DFT results

We ran r²SCAN+rVV10 on a neutral oxygen vacancy defect (VO) (site 2 of 3) in a sheet of CuGeO₃ (30-atom host supercell) (remark: not the ground state; doubtful) and found that its ionization energy is 6.5 eV.

When gallium at the germanium position (GaGe) (3-fold site) in monoclinic Co₂Hf₃Ge₄ (C2/m, No. 12) (1 in every 16 substituted) is calculated with PBEsol (remark: doubtful: the cells may be in different spin or electronic states, so their differences needn't come from the stated change), the electronic density of states near the Fermi level (within about 0.4 eV) is 0.538 states/eV per atom.

We ran r2SCAN on a neutral chromium vacancy defect (VCr) (site 1 of 2) in monoclinic Sn₂Cr₃Se₈ (C2/m, No. 12) (26-atom host supercell) and found that its mean outward displacement of first-shell atoms from the defect site is 0.118 Å and its maximum host-atom displacement is 0.142 Å.

We ran N12-SX on the (11-20) surface of Sn3SeTe2 (P-3m1) (4.4 Å film) and found that its computed band gap is 1.5 eV.